First-principles data

1. Al12FeNi (Amm2): GGA-PBE lattice constant a 8.771 Å, lattice constant b 7.492 Å, lattice constant c 6.486 Å
2. Au4In7Sn (P-43m): GGA-PBE lattice constant a 6.668 Å, density 9.578 g/cm³, mean distance to the nearest neighbour 2.886 Å